DFT results

CaMgGe2O6 (C2/c), (110) surface, ending in O over Mg by r2SCAN => surface energy σ 0.93 J m-2
Ge1 V7(110) surface (Pm-3, cubic), outermost layer half a layer of V, subsurface 2 V and VGe by r2SCAN => surface energy σ 2.89 J m-2